V_N near the interfaces of Si3N4 on polar-terminated Al0.25Ga0.75N, 1.5 Å deep in a-Si3N4 beyond interface no. 1 (metal-polar Al0.25Ga0.75N(0001)), 1 Ga and 2 Si around the site | r2SCAN (remark: one site in one model; a metastable level in HSE06; the defect moves or rebonds away from this site; not converged with the cell's size; the same calculation in HSE06 missed its lab check) | transition level above valence band of Al0.25Ga0.75N (+1/0): 2.07 eV | transition level above valence band of Al0.25Ga0.75N (0/-1): 1.61 eV
Ga on Si's site near the interface of SiO2 on the polar faces of Al0.25Ga0.75N, 5.8 Å into the amorphous SiO2 from interface 2, the N face, (000-1), of Al0.25Ga0.75N against SiO2, at a site bonded to 4 O | TASK (remark: one site in one model; includes a wider rearrangement of the stack; involves a charge at which the stack's own anions bond to each other; the same calculation in HSE06 missed its lab check) | transition level above valence band of Al0.25Ga0.75N (+1/-1): 0.06 eV